First-principles data

Q: What does rev-vdW-DF2 give for ZnGeO2 (P4mm) (fixed SnGeO2 cell)?
A: The nearest-neighbor distance averaged over all atoms is 2.010 Å and the mean Zn-site bond distance (CN = 4) is 1.981 Å.

Q: What does DFT-PBEsol give for Nb7Mo (Pm-3) (on the lattice of W7Mo)?
A: The nearest-neighbor distance averaged over all atoms is 2.562 Å and the avg. 1NN shell distance (Nb site) is 2.908 Å.

Task: estimate the r2SCAN+D3(BJ) result for Zr3Se2S4 (P-1) (fixed Sn3Se2S4 cell).
Answer: nearest-neighbor distance averaged over all atoms 2.590 Å and mean Zr-site bond distance (CN = 6) 2.607 Å

Q: What does DFT (r2SCAN) give for Pb5Ge11 (P3m1) (+3% (0001) biaxial strain, out-of-plane dimension fixed)?
A: The nearest-neighbor distance averaged over all atoms is 2.630 Å, the d_min(Pb–first shell) is 2.729 Å and the longest Pb bond length in the first coordination shell is 2.783 Å.

Task: estimate the DFT (r2SCAN) result for a sheet of Ge2Sc2S5.
Answer: nearest-neighbor distance averaged over all atoms 2.597 Å, vertical height h between the lowest and highest atoms 12.11 Å, unit-cell edge length a 3.775 Å and mean Sc-site bond distance (CN = 6) 2.626 Å

Task: estimate the DFT-PBE result for a sheet of SnSTe (+1% in-plane biaxial strain).
Answer: nearest-neighbor distance averaged over all atoms 2.738 Å, vertical height h between the lowest and highest atoms 10.41 Å, d_min(Sn–first shell) 2.615 Å and longest Sn bond length in the first coordination shell 2.960 Å

Q: What does DFT-PBEsol give for a sheet of BiSbS3 (fixed BiSbSe3 cell)?
A: The nearest-neighbor distance averaged over all atoms is 2.750 Å, the vertical height h between the lowest and highest atoms is 6.297 Å and the avg. 1NN shell distance (S site) is 2.823 Å.

Q: What does DFT-PBEsol give for RbNaH2O2 (Pm) (-3% uniaxial strain along [001], other dimensions held)?
A: The nearest-neighbor distance averaged over all atoms is 1.471 Å, the d_min(Rb–first shell) is 2.733 Å and the longest Rb bond length in the first coordination shell is 3.393 Å.

Q: What does DFT (r2SCAN) give for Pt7IrSi8 (Pm) (+3% (100) biaxial strain, out-of-plane dimension fixed)?
A: The nearest-neighbor distance averaged over all atoms is 2.428 Å, the d_min(Pt–first shell) is 2.417 Å and the longest Pt bond length in the first coordination shell is 3.064 Å.

Q: What does PBE+D3(BJ) give for Mo2W2S5Se3 (P3m1) (+3% (0001) biaxial strain, out-of-plane dimension fixed)?
A: The nearest-neighbor distance averaged over all atoms is 2.470 Å, the d_min(S–first shell) is 2.431 Å and the longest S bond length in the first coordination shell is 2.436 Å.

Task: estimate the DFT-PBEsol result for corundum V2O3 (R-3c) (ε = +2.4% along [0001], all other strain components zero).
Answer: nearest-neighbor distance averaged over all atoms 1.967 Å, d_min(O–first shell) 1.967 Å and longest O bond length in the first coordination shell 2.024 Å

Q: What does DFT-PBE give for NiPd3Si8 (Pmmm) (fixed Co3NiSi8 cell)?
A: The nearest-neighbor distance averaged over all atoms is 2.278 Å and the mean Pd-site bond distance (CN = 8) is 2.356 Å.

Task: estimate the DFT-PBEsol result for valentinite (Sb2O3) (+1% (010) biaxial strain, out-of-plane dimension fixed).
Answer: nearest-neighbor distance averaged over all atoms 2.023 Å, d_min(Sb–first shell) 2.014 Å and longest Sb bond length in the first coordination shell 2.060 Å

Q: What does DFT-PBEsol give for WTiTe8 (P422) (fixed HfWTe8 cell)?
A: The nearest-neighbor distance averaged over all atoms is 2.824 Å and the mean Ti-site bond distance (CN = 8) is 2.866 Å.

Task: estimate the DFT (r2SCAN) result for Nb3TaSe8 (P2/m) (+1.5% (100) biaxial strain, out-of-plane dimension fixed).
Answer: nearest-neighbor distance averaged over all atoms 2.570 Å, d_min(Nb–first shell) 2.569 Å and longest Nb bond length in the first coordination shell 2.710 Å

Q: What does PBE+D3(BJ) give for W4Se7Te (P3m1) (+2% (0001) biaxial strain, out-of-plane dimension fixed)?
A: The nearest-neighbor distance averaged over all atoms is 2.567 Å, the d_min(Te–first shell) is 2.715 Å and the longest Te bond length in the first coordination shell is 2.715 Å.